Calculated properties

According to DFT-PBEsol, GaLaMn [P4/nmm, #129] (remark: not the ground state) has a density of states within about 0.2 eV of the Fermi level of 0.919 states/eV per atom, a spin polarisation near the Fermi level of -40.76 %, a shear modulus (Hill average) of 20.46 GPa, a Young's modulus (Hill average) of 55.25 GPa, an elastic constant C11 of 103.8 GPa and an elastic constant C12 of 40.21 GPa.

At the hybrid DFT (HSE06) level, ThSi2-type YSi2 [I41/amd] (+1.5% biaxial strain in the (110) plane) shows a density of states within about 0.2 eV of the Fermi level of 0.258 states/eV per atom, an energy relative to the unstrained cell of 4.917 meV/atom and a mean in-plane stress, positive in tension of 2.786 GPa.

According to DFT (r2SCAN), PtTe5 [Cmmm, #65] (at a pressure of 3 GPa) has a density of states within about 0.2 eV of the Fermi level of 0.324 states/eV per atom.

At the DFT (r2SCAN) level, Ta3Ti2 [R-3m, #166] shows a density of states within about 0.2 eV of the Fermi level of 1.627 states/eV per atom, a Drude plasma energy (mean over directions) of 5.587 eV, a Drude plasma energy (in the basal plane) of 5.501 eV, a Drude plasma energy (along c) of 5.754 eV, a resistivity times mean free path, ρλ (mean over directions) of 6.478 10⁻¹⁶ Ω m² and a resistivity times mean free path, ρλ (in the basal plane) of 6.591 10⁻¹⁶ Ω m².